Calculations on a vacuum-separated HfO$_{2}$ (001) slab containing 6 cation planes and constructed from the non-centrosymmetric orthorhombic structure (space group Pca2_1) (P along c, 1 Cl⁻ added to the P+ surface and 1 H⁺ to the P− surface per 26 Å²) with one-shot HSE06 on r2SCAN+rVV10 orbitals and geometries (remark: not checked against measurements; sensitive to the arrangement of H; the k-mesh can miss a band edge) yield an electron affinity E$_{vac}$ − E$_{C}$ (bulk E$_{C}$, surface with positive bound polarization charge) of 1.76 eV and an E$_{ea}$ relative to the bulk conduction-band edge (negatively polarised face) of 1.36 eV.
Calculations on a single Cu adatom on the fcc Cu (331) surface (surface reconstruction not considered) with DFT-r2SCAN (remark: not checked against measurements) yield a jump attempt frequency across [-110] in Vineyard's harmonic transition state theory of 55 THz and a magnitude of the imaginary frequency at the saddle point, across [-110] of 1.8 THz.
Calculations on an O atom (bonded to 3 Zn; to 4 Zn without the defect; 3.32 Å from the defect) at an O vacancy (charge 0; the missing O was bonded to 2 In and 2 Zn; nearest metals In at 1.7 Å, Zn at 2.3 Å, In at 2.5 Å, Zn at 2.6 Å and Zn at 3.1 Å) in amorphous In-Zn oxide (In:Zn = 1:3) with LAK on r2SCAN geometries (remark: such values missed their lab check; a learned potential made the glass; it may ionize in a larger cell; includes a lasting rearrangement of the glass) yield a C_Q(¹⁷O) of 3.92 MHz.
Calculations on oxygen vacancy (V_O) close to the interface between amorphous SiO$_{2}$ and amorphous InGaZnO$_{4}$ (model 2) (6.6 Å deep in a-InGaZnO$_{4}$, measured from interface 1) with DFT-r2SCAN (remark: one site in one model; one charge is only metastable; the glass itself may hold the carrier; a nearby site is lower; a lower state of another sort isn't counted; a lower structure may be missing; the same calculation in HSE06 missed its lab check) yield a +2/+1 CTL referenced to the VBM of amorphous InGaZnO$_{4}$ of 1.67 eV.
With r2SCAN on r2SCAN+rVV10 geometries, we obtain for an N atom (in C6H6N; bonded to H and C, and to In of the surface) of the adsorbed product of the step OH* + aniline → NHPh* + H2O on hydroxylated bixbyite In2O3(111), with 3.4 bridging OH per nm² (coverage 0.56 per nm²) (remark: the product may have lower forms) a Bader atomic charge q(N) in the electronic ground state of -1.33 e, a Bader charge of N with the core hole (hole charge included) of -1.24 e and a Bader electrons gained by the adsorbate upon core-hole creation (overestimates the charge transfer) of 0.28.
Calculations on a Si vacancy with added H near the interface of SiO2 on Si(001) (model 3) (3.4 Å from interface 1 on the Si side) with DFT-HSE06 (remark: one site in one model) yield a net spin magnetic moment in charge state +1 of 0.00 μ_B, a nearest-neighbour distance of the H atom (H–Si), q = +1 of 1.492 Å and an atomic charge of H in the intrinsic atomic orbital basis, charge state +1 of -0.10 e.
Calculations on Ta substituting for Al at the (111) coherent twin boundary in cubic aluminium (Al) [Fm-3m, no. 225] with r2SCAN (VASP) yield a relaxation volume far from the fault of 1.5 Å^3.
Calculations on the gas-phase reaction GaCl2(O2CH) → GaHCl2 + CO2 with PBE0-D3(BJ) (remark: not checked against measurements) yield a one-step activation enthalpy at 298 K of 150.8 kJ mol⁻¹ and a single-step entropy of activation, ΔS‡, at 298 K and 1 bar of 6 J/(mol K).
With DFT (LDA), we obtain for perovskite SrTiO$_{3}$:Ba (1 Ba_Sr per 4 f.u.) ((110) film, 0% epitaxial strain, Pm phase, pseudocubic setting a ≤ b) (remark: the same calculation in PBEsol on the r2SCAN+rVV10 structure missed its lab check; for one orientation of the dopants; its symmetry isn't settled) an a-axis high-frequency permittivity ε$_{∞}$ of 6.32, a bb component of the electronic dielectric tensor of 6.32 and a c-axis electronic dielectric constant of 6.34.
With RPBE on rescaled r2SCAN geometries, we obtain for a free-standing (010) slab, 0.67 nm thick, of orthorhombic nickel monosilicide (NiSi) [Pnma, no. 62] (4 layers of atoms, upper face decorated with ordered fluorine adatoms (3.5 nm⁻²), J ∥ [100], T = 300 K) (remark: not checked against measurements) a ballistic conductance per unit width of 4.63 G₀/nm, a ballistic conductance per unit cross-sectional area of 0.529 ×10¹⁵ S/m², a conductance per unit cross section relative to bulk in the ballistic limit of 0.830, a (σ/τ)/(σ/τ)_bulk at equal constant τ of 0.487 and a ballistic conductance relative to the clean film along the same crystal direction of 0.811.
Calculations on La,Si-codoped t-HfO$_{2}$ (P42/nmc) with 6.25% La and 3.12% Si on the cation sublattice and 1.56% of O sites vacant for charge compensation (zero stress, one Hf$_{29}$La$_{2}$SiO$_{63}$ special quasirandom structure (SQS)) with r2SCAN+rVV10 (remark: the tetragonal cell is distorted, and is tetragonal only on average; the cell is held, and may deform if free) yield a Z*(La), mean of 4.26 e, a Z*(Hf), mean of 5.21 e, a Z*(Si), mean of 3.70 e and a Z*(O), mean of -2.59 e.
With DD-PBE0, we obtain for chlorine interstitial (Cl_i) in amorphous InGaZnO$_{4}$ (vs. ½Cl$_{2}$, Fermi level set to the CB edge, relaxed site structure for q = -1: twofold-coordinated chloride, r(Cl–Ga) = 2.35 Å and r(Cl–Zn) = 2.54 Å) (remark: a learned potential made the glass; not checked against measurements; one site in one model) a defect formation energy E^f[X^q] for q = -1 of -1.02 eV.
Calculations on the gas-phase reaction ZrCpCl3 → ZrCl3 + Cp with ωB97M(2)//PBE0-D3(BJ) (remark: not checked against measurements) yield a heat of reaction, ΔH, at 298 K of 425.6 kJ mol⁻¹.
Calculations on amorphous Ti$_{38}$B$_{25}$N$_{37}$ with one added Rh atom (largest interstitial voids as initial sites, relaxed, arithmetic mean over sites) with RPBE on r2SCAN geometries (remark: the same calculation in r2SCAN missed its lab check; a learned potential made the glass; some hops end in hardly any well; single hops understate the barrier to diffusion) yield a lowest single-hop migration barrier of 1.02 eV and a dissolution energy at the saddle point of the lowest-barrier hop, relative to bulk Rh of 1.27 eV.
With DD-PBE0, we obtain for Cl_i defect in amorphous Ga-Zn oxide, cation ratio Ga:Zn = 1:1 (where at charge -1 it settles as chloride, Cl forming 2.19 Å and 2.84 Å bonds to Zn, Fermi level at the bottom of the conduction band, ½Cl$_{2}$ as the reference state) (remark: a learned potential made the glass; not checked against measurements; one site in one model; includes a lasting rearrangement of the glass) a defect formation energy E^f[X^q] for q = -1 of -2.52 eV.
With RPBE//r2SCAN+rVV10, we obtain for the reaction S(g) → S(surface) on initially bare Ni(111), after adsorbing 19.2 S per nm² (0.62 nm² cell) (remark: r2SCAN+rVV10 missed its lab check; a rebuilt layer, which a real surface needn't reach; its electronic state is in doubt) an average reaction energy from zero to this coverage of -3.67 eV.
Calculations on the reaction Cl(g) → Cl(surface) on Si(111) bearing one Cl per top Si atom, following adsorption of 1.7 Cl per nm² (1.15 nm² surface cell) with HSE06//r2SCAN+rVV10 (remark: r2SCAN+rVV10 missed its lab check on metals; a rebuilt layer, which a real surface needn't reach) yield an average reaction energy from zero to this coverage of -1.47 eV.
Calculations on N2 adsorbed on Si-terminated tetragonal MoSi2(112) precovered with 9.7 N per nm² (1.24 nm² cell) with rev-vdW-DF2 (remark: the surface itself rearranges; the layer has a lower arrangement that the search missed; may include a further rebuilding of the surface) yield an adsorbate N–N bond length of 1.10 Å.
With r2SCAN+rVV10, we obtain for Gd,Ge-codoped t-Hf$_{0.5}$Zr$_{0.5}$O$_{2}$ (P42/nmc) with 6.25% Gd and 3.12% Ge on the cation sublattice and 1.56% of O sites vacant for charge compensation (zero stress, one Zr$_{15}$Hf$_{14}$Gd$_{2}$GeO$_{63}$ special quasirandom structure (SQS)) an average effective coordination number of Gd of 7.9, a mean bond length around Gd of 2.346 Å, an average effective coordination number of Hf of 6.8, a mean bond length around Hf of 2.148 Å, an average effective coordination number of Zr of 6.5 and a mean bond length around Zr of 2.143 Å.
Calculations on the reaction N-[C4H8O]* + Hf(OtBu)4 → N-Hf(OtBu)3* + [C4H8O]OtBu* (Hf(OtBu)4 = tetrakis(tert-butoxo)hafnium) at a full inhibitor layer of butanal (bound by butanal → C4H8O*; 0.9 per nm²) on a-Si$_{3}$N$_{4}$ slab terminated by NH$_{2}$ (4.3 nm⁻²) and NH (4.3 nm⁻²) (cell footprint 1.16 nm², gas pressure set to 10 Pa) with transition-state theory on r2SCAN+rVV10 (remark: not checked against measurements; a higher saddle may lie on the way; an unconfirmed saddle; crowded by its periodic images; its edge-sharing tetrahedra may be unusually reactive; one patch of a glass that a learned potential made; the product can fall back, so it assumes a further step that takes 1 s; the slab has a lower form; with estimated vibrations) yield a log10(net TOF / s⁻¹) at 150 °C, without competing reactions of -22.4, a log10(net TOF / s⁻¹) at 250 °C, without competing reactions of -21.0 and a log10(net TOF / s⁻¹) at 350 °C, without competing reactions of -20.8.
Calculations on adsorbed NH$_{2}$ on the (211) surface of iridium (surface cell area 1.09 nm²) with rev-vdW-DF2 (remark: at best metastable in rev-vdW-DF2) yield a mean reaction energy per adsorbate for forming the adlayer from NH$_{3}$(g) and H$_{2}$(g), at 14.6 nm⁻² of 0.06 eV.
With DFT-HSE06, we obtain for interstitial Cu in rhombohedral LaAlO3 [R-3c] (in the lowest form on its migration path) (remark: rough, as the host's stress is far from linear; depends on the cell's size; not checked against measurements) a relaxation volume of the defect with charge +2, electron chemical potential at the VBM of 16.0 Å^3 and a ΔV$_{rel}$ (q = +2, E$_{F}$ = E$_{C}$) of 13.1 Å^3.
With HSE06 on r2SCAN geometries, we obtain for N on C's site at the Si core of the Lomer edge dislocation in SiC [F-43m] (Burgers vector 1/2⟨110⟩, line along ⟨110⟩, glide plane (001), core structure: 5/7 ring, one defect per 12.3 Å of line) (remark: the same calculation in r2SCAN missed its lab check in Si; the crystal between the cell's cores is strongly sheared) a binding energy to the dislocation in charge state +1 (positive = attractive) of 0.62 eV.
Calculations on single Zn atom on suspended single-layer 1H-MoSe$_{2}$ with one V_Se in the top face (at the transition state for crossing the sheet) with r2SCAN+rVV10 yield a deformation energy, E$_{def}$, of the 2D sheet of 4.66 eV.
With rev-vdW-DF2, we obtain for NH/Co(0001) a net adsorbate charge (Bader partitioning of the electron density) of -0.68 e, a change in work function due to adsorption of one adsorbate per 0.85 nm² of -0.34 eV and a largest harmonic frequency of the adsorbed species of 3359 cm-1.
Calculations on a pair of neutral Mo and Bi atoms in vacuum (most stable electronic state found, E = 0 for the dissociated atoms) with scalar-relativistic CCSD(T) (remark: not checked against measurements; lacks spin-orbit coupling, which matters here) yield an interatomic potential at 1.2 Å of 134.4 eV, an interatomic potential at 1.3 Å of 90.86 eV, an interatomic potential at 1.4 Å of 61.77 eV, an interatomic potential at 1.5 Å of 41.94 eV, an interatomic potential at 1.6 Å of 27.76 eV and an interatomic potential at 1.8 Å of 11.09 eV.
With ωB97M-V/C-PCM//B3LYP-D4, we obtain for the wet-etch reaction in which aqueous F⁻ breaks the Si-Si bond of silicon modeled as a SiF$_{3}$-SiH$_{3}$ cluster (explicit solvation by 3 further H2O, 1 mol dm⁻³ etchant, by an associative mechanism) (remark: this method missed its lab check; the change with temperature is unreliable) a base-10 logarithm of the per-bond Eyring rate in s⁻¹ at 80 °C and an etchant concentration of 1 mol L⁻¹ of 2.0.
Calculations on the (101) surface of anatase TiO$_{2}$, initially clean, following adsorption of 3.4 HBr nm⁻² (1.16 nm² surface cell) with HSE06//r2SCAN+rVV10 yield a vacuum level shift relative to the unmodified surface, referenced to the electrostatic potential deep in the slab of 0.82 eV.
With transition-state theory on ωB97M-V//r2SCAN+rVV10, we obtain for the reaction O-H* + HfCp2Me2 → O-Hf(C5H5)2Me* + CH4 (HfCp2Me2 = bis(cyclopentadienyl)dimethylhafnium) on amorphous SiO2 with 4.1 OH per nm² (1.45 nm² cell, gas at 10 Pa) (remark: r2SCAN+rVV10 missed its lab check on sticking probabilities; a lower path may exist; one patch of a glass that a learned potential made; the slab has a lower form) a log10(net TOF / s⁻¹) at 150 °C, without competing reactions of 4.1, a log10(net TOF / s⁻¹) at 250 °C, without competing reactions of 3.9, a log10(net TOF / s⁻¹) at 350 °C, without competing reactions of 3.3 and a log10(net TOF / s⁻¹) at 450 °C, without competing reactions of 2.7.
With DFT (LDA), we obtain for Pca2₁ ZrO$_{2}$ with 3.12% Mn on cation sites, compensated by vacancies on 1.56% of O sites (0 GPa, one Zr$_{31}$MnO$_{63}$ quasirandom supercell, spatially uniform +P to −P switching, tetragonal pathway) (remark: not checked against measurements) a polarisation switching barrier of 28.3 meV per formula unit, an energy of the switched state referenced to the as-built state, dopants staying on the same sites of 8.4 meV per formula unit and a P$_{s}$ = ΔP/2 along the c axis of 51.9 μC cm⁻².
With rev-vdW-DF2, we obtain for SiHF$_{3}$* dissociation into SiF$_{3}$* and H* on the Si-terminated C49-TiSi$_{2}$(021) surface (a < c < b) (remark: this method missed its lab check; the saddle is mainly another motion than the bond's breaking) an intrinsic activation energy of the surface step, from the adsorbed reactant of 0.22 eV and a transition-state level on the energy profile, with the gas-phase reactant as zero of 0.02 eV.
With RPBE on r2SCAN geometries, we obtain for amorphous Ti$_{35}$Al$_{15}$N$_{50}$ with one added Ir atom (largest interstitial voids as initial sites, relaxed, arithmetic mean over sites) (remark: the same calculation in r2SCAN missed its lab check; a learned potential made the glass; single hops understate the barrier to diffusion) a lowest single-hop migration barrier of 1.59 eV and a dissolution energy at the saddle point of the lowest-barrier hop, relative to bulk Ir of 2.62 eV.